Simulation summary

r²SCAN ΔSCF on r²SCAN+rVV10 geometries predicts that an F atom (bonded to Hf; accepting an H bond from N; one of 2 alike) of intact adsorbed HfF4 on β-Si3N4(0001) with 6.0 NH2 and 6.0 NH per nm² (coverage 0.67 per nm²) (remark: its lab check passed, but had no case like this) has a BE(F 1s) relative to E<sub>vac</sub> of the surface prior to adsorption (single-line experimental calibration) of 688.81 eV.

r²SCAN+rVV10 predicts that SiH<sub>3</sub>Cl adsorbed on OH-terminated amorphous HfO<sub>2</sub> (6.7 OH nm⁻²) (molecularly adsorbed at 0.84 per nm²) (remark: one small patch, and a learned potential made the glass; at best metastable, as a reacted form is lower in r2SCAN+rVV10) has a net Bader charge of the adsorbate of 0.04 e and a vacuum level shift upon adsorption of 0.93 eV.

HSE06 hybrid DFT predicts that polar orthorhombic (Pca21) ZrO<sub>2</sub> with Ga on 3.12% of the cation sites and F on 1.56% of the anion sites (fully relaxed Zr<sub>31</sub>GaO<sub>63</sub>F supercell, one special quasi-random structure) (remark: not checked against measurements) has an a lattice parameter of 5.275 Å, a b of 5.053 Å and a c-axis lattice constant of 5.080 Å.

PBE0-D3(BJ)//ωB97X-D3(BJ) gives the gas-phase ion-pair formation e⁻ + AcOMe → CH3C(O)OCH2⁺ + H⁻ + e⁻ (parent molecule: methyl acetate) (remark: not checked against measurements) a 0 K thermochemical threshold energy of 10.81 eV.

RPBE//PBE0-D3(BJ) predicts that the gas-phase reaction Hf(CH3O)(MeCp)2(CH3) → Hf(HCHO)(MeCp)2 + CH4 (remark: not checked against measurements) has a ΔH<sub>r</sub>(T = 298 K) of 63.5 kJ/mol.

HSE06 + transition-state theory with a kT/h prefactor predicts that V_O near the a-Al<sub>2</sub>O<sub>3</sub>/bixbyite-In<sub>2</sub>O<sub>3</sub>(001) interface (0.0 Å into the bixbyite In2O3 from interface 1, total charge +1, reaction: H in the O vacancy → the vacancy + H on a nearby anion) (remark: one path at one site in one model; the products have a lower arrangement; not checked against measurements) has a log10 of the reverse-reaction rate per second with zero-point vibrational energy correction, 125 °C of 0.0 and a log10 of the reverse-reaction rate per second with zero-point vibrational energy correction, 400 °C of 5.5.

r²SCAN+rVV10 gives B-doped wurtzite AlN with B on 16.7% of cation sites ((0001) film biaxially strained by 0%, one Al<sub>40</sub>B<sub>8</sub>N<sub>48</sub> SQS, P reversal in 48 f.u., lowest path found, path unconstrained) (remark: not checked against measurements) an energy barrier for polarization reversal of 81.6 meV per formula unit.

ωB97M-V//ωB97X-D3(BJ) gives the gas-phase dissociative electron attachment e⁻ + TiCp → Ti⁻ + Cp (remark: not checked against measurements; unsure, as CCSD(T) disagrees; a ground state's spin is unsure) a 0 K thermochemical threshold energy of 3.33 eV.

scalar-relativistic MP2 gives a single gas-phase pair of neutral Ca and Pd atoms (lowest electronic state found, relative to the separated-atom limit) (remark: not checked against measurements) a V(r = 1.3 Å) of 27.25 eV, a V(r = 1.4 Å) of 16.03 eV, a V(r = 1.5 Å) of 8.895 eV, a V(r = 1.6 Å) of 4.468 eV, a V(r = 1.8 Å) of 0.156 eV and a V(r = 2 Å) of -1.401 eV.

RPBE//PBE0-D3(BJ) gives the gas-phase reaction CH3CCCCH → CH2CCCCH + H a ΔH<sub>r</sub>(T = 298 K) of 327.5 kJ/mol.

r²SCAN+rVV10 gives Pca2₁ ZrO<sub>2</sub> with Sr on 3.12% and Ta on 6.25% of the cation sites (fully relaxed Zr<sub>29</sub>Ta<sub>2</sub>SrO<sub>64</sub> supercell, one special quasi-random structure) (remark: not checked against measurements) an a lattice parameter of 5.277 Å, a b of 5.066 Å and a c-axis lattice constant of 5.091 Å.

r²SCAN-D4/SMD//B3LYP-D4 gives the aqueous cleavage of the Ge-Si bond of GeH2(SiH3)-SiH3 (a cluster model of SiGe) by water (helped by H3PO4) (3 further explicit waters, etchant at 1 mol/L, direct path with no adduct) (remark: this method missed its lab check; ωB97M-V's barriers for Ge and SiGe are far above those from measured etch rates) a ΔG‡(25 °C, largest rise from reactants or any earlier minimum) of 195.4 kJ/mol and a per-bond log10 TST rate (rate in s⁻¹) for 1 M etchant at T = 25 °C of -21.4.